{"formula": "Ti1 V5 W2", "sg": "I4/mmm", "xc": "HISS", "density of electronic states g(E) within roughly 0.2 eV on either side of the Fermi level [states/eV per atom]": 0.882}